the gas-phase protolysis Al(CH3O)(CH3)2 + CH3OH → Al(CH3O)2(CH3) + CH4 by CCSD(T)//ωB97X-D3(BJ) => enthalpy of reaction at 298 K -140.2 kJ mol⁻¹
gas-phase ligand exchange between SiH(CH3)2(N(CH3)2) and AlH3 to give SiH2(CH3)(N(CH3)2) and AlH2(CH3) by r2SCAN-D4//ωB97X-D3(BJ) (remark: not checked against measurements) => enthalpy of reaction at 298 K 1.2 kJ mol⁻¹
the gas-phase oxidative addition Ru(CH2CHCHCH2)(CO)2 + H2O → RuH(CH2CHCHCH2)(OH)(CO)2 by PBE0-D3(BJ)//ωB97X-D3(BJ) (remark: the same calculation in ωB97M-V missed its lab check on transition metals' reaction enthalpies; a species has a lower, rearranged form) => enthalpy of reaction at 298 K 20.4 kJ mol⁻¹
exchange reaction HfH3Cl(g) + SiH4(g) → HfH4(g) + SiH3Cl(g) by CCSD(T)//ωB97X-D3(BJ) (remark: not checked against measurements) => enthalpy of reaction at 298 K 143.4 kJ mol⁻¹
the gas-phase protolysis W(CH3O)Br4 + CH3OH → W(CH3O)2Br3 + HBr by r2SCAN-D4//ωB97X-D3(BJ) (remark: the same calculation in ωB97M-V missed its lab check on transition metals' reaction enthalpies; strong spin-orbit coupling is left out) => enthalpy of reaction at 298 K -32.5 kJ mol⁻¹
gas-phase ligand exchange Sc(acac)3 + AlH3 → ScH(acac)2 + AlH2(acac), acac: acetylacetonate by ωB97M-V//ωB97X-D3(BJ) (remark: not checked against measurements) => enthalpy of reaction at 298 K -9.6 kJ mol⁻¹, Gibbs free energy of reaction at 100 °C and 1 bar -19.4 kJ mol⁻¹, Gibbs free energy of reaction at 200 °C and 1 bar -22.7 kJ mol⁻¹, Gibbs free energy of reaction at 300 °C and 1 bar -26.0 kJ mol⁻¹, Gibbs free energy of reaction at 400 °C and 1 bar -29.4 kJ mol⁻¹
exchange reaction TaHF4(g) + AlH3(g) → TaH2F3(g) + AlH2F(g) by PBE0-D3(BJ)//ωB97X-D3(BJ) (remark: not checked against measurements) => enthalpy of reaction at 298 K -0.5 kJ mol⁻¹
gas-phase silylation Ir(acac)(COD) + SiH2Cl2 → Ir(SiHCl2)(COD) + Hacac, Hacac: acetylacetone (enol), acac: acetylacetonate, cod: 1,5-cyclooctadiene by PBE0-D3(BJ)//ωB97X-D3(BJ) (remark: not checked against measurements; an atom bridges the metal and another atom in the product) => enthalpy of reaction at 298 K 88.2 kJ mol⁻¹
abstraction reaction SiCl(CH3)3 + Br → SiCl(CH2)(CH3)2 + HBr in the gas phase by r2SCAN-D4//ωB97X-D3(BJ) => enthalpy of reaction at 298 K 42.7 kJ mol⁻¹
the gas-phase oxidative addition Ni(CO)3 + H2S → NiH(SH)(CO)3 by r2SCAN-D4//ωB97X-D3(BJ) (remark: the same calculation in ωB97M-V missed its lab check on transition metals' reaction enthalpies; a species has a lower, rearranged form) => enthalpy of reaction at 298 K 32.2 kJ mol⁻¹
silyl-transfer reaction ReCl5 + SiH2Cl2 → Re(SiHCl2)Cl4 + HCl in the gas phase by PW6B95-D3(BJ)//ωB97X-D3(BJ) (remark: not checked against measurements; strong spin-orbit coupling is left out; an atom bridges the metal and another atom in the product) => enthalpy of reaction at 298 K 29.2 kJ mol⁻¹
abstraction reaction Sn(CH3)4 + O → Sn(CH2)(CH3)3 + OH in the gas phase by PW6B95-D3(BJ)//ωB97X-D3(BJ) => enthalpy of reaction at 298 K 1.3 kJ mol⁻¹
the gas-phase ligand exchange Ni(CH2CHCH2)2 + SiCl(CH3)3 → Ni(CH2CHCH2)Cl + Si(CH2CHCH2)(CH3)3 by PBE0-D3(BJ)//ωB97X-D3(BJ) (remark: not checked against measurements) => enthalpy of reaction at 298 K 86.5 kJ mol⁻¹
gas-phase oxidative addition Cu(hfac) + NH3 → CuH(hfac)(NH2), hfac: hexafluoroacetylacetonate by PW6B95-D3(BJ)//ωB97X-D3(BJ) (remark: the same calculation in ωB97M-V missed its lab check on transition metals' reaction enthalpies; a species has a lower, rearranged form; a species is a high-lying triplet, not what would really form) => enthalpy of reaction at 298 K 209.5 kJ mol⁻¹
the gas-phase ligand exchange Pt(CH3)2(CO)2 + SiH3N(CH3)2 → Pt(N(CH3)2)(CH3)(CO)2 + SiH3CH3 by PW6B95-D3(BJ)//ωB97X-D3(BJ) (remark: not checked against measurements) => enthalpy of reaction at 298 K 51.0 kJ mol⁻¹
oxidative addition reaction Pt(CH3)2(CO) + SiH2Cl2 → Pt(SiH2Cl)(CH3)2Cl(CO) in the gas phase by r2SCAN-D4//ωB97X-D3(BJ) (remark: the same calculation in ωB97M-V missed its lab check on transition metals' reaction enthalpies) => enthalpy of reaction at 298 K -41.3 kJ mol⁻¹
gas-phase reaction Ta(OH)3F2 + H2O → Ta(OH)4F + HF by CCSD(T)//ωB97X-D3(BJ) (remark: the same calculation in ωB97M-V missed its lab check on transition metals' reaction enthalpies) => enthalpy of reaction at 298 K 34.0 kJ mol⁻¹
gas-phase reaction TaBr5 + PH3 → Ta(PH2)Br4 + HBr by r2SCAN-D4//ωB97X-D3(BJ) (remark: the same calculation in ωB97M-V missed its lab check on transition metals' reaction enthalpies) => enthalpy of reaction at 298 K 79.3 kJ mol⁻¹
the gas-phase protolysis ZnCl2 + (CH3)2NNH2 → Zn(CH3N(CH3)NH)Cl + HCl by PBE0-D3(BJ)//ωB97X-D3(BJ) => enthalpy of reaction at 298 K 103.5 kJ mol⁻¹
exchange reaction HfH3I(g) + SiH4(g) → HfH4(g) + SiH3I(g) by PBE0-D3(BJ)//ωB97X-D3(BJ) (remark: not checked against measurements) => enthalpy of reaction at 298 K 126.1 kJ mol⁻¹
addition MoOCl4(g) + HCOOH(g) → Mo(HCOO)(OH)Cl4(g) by PBE0-D3(BJ)//ωB97X-D3(BJ) (remark: not checked against measurements; a species has a lower, rearranged form) => enthalpy of reaction at 298 K 77.0 kJ mol⁻¹
vapor-phase conversion of Ga(CH3)3 to Ga(CH3N(CH3)NH)(CH3)2 by protonolysis with (CH3)2NNH2 (byproduct CH4) by PBE0-D3(BJ)//ωB97X-D3(BJ) => enthalpy of reaction at 298 K -68.3 kJ mol⁻¹
gas-phase reaction SiH(OCH3)3 + H2 → SiH2(OCH3)2 + CH3OH by PW6B95-D3(BJ)//ωB97X-D3(BJ) => enthalpy of reaction at 298 K 110.3 kJ mol⁻¹
the gas-phase ligand exchange VCl4 + Si2H6 → VHCl3 + SiH3SiH2Cl by r2SCAN-D4//ωB97X-D3(BJ) (remark: not checked against measurements) => enthalpy of reaction at 298 K 63.7 kJ mol⁻¹